DFT results

gallium(III) arsenide, Si–vacancy defect pair (SiGa–VAs), charge +1, spin 1/2, about Cs symmetry, nucleus: As with 4 Ga at 2.44 to 2.50 Å, 6.13 Å from the atom with the most spin, mean of 2 alike by r2SCAN on HSE06 geometries (remark: this charge is never the stable one) => ⁷⁵As nuclear quadrupole coupling constant 27.6 MHz, ∫(ρ↑ − ρ↓) dV over the atom's Voronoi cell 0.033 electrons